Calculated properties

When Nb4Co5Bi5 (space group I-4) is calculated with r²SCAN, the second-order elastic constant C16 is 5.8 GPa.
We ran r²SCAN on Co2Ni (space group I4/mmm) and found that its second-order elastic constant C11 is 400 GPa, its second-order elastic constant C12 is 89.4 GPa, its second-order elastic constant C13 is 164 GPa, its second-order elastic constant C33 is 288 GPa, its second-order elastic constant C44 is 152 GPa and its second-order elastic constant C66 is 57.8 GPa.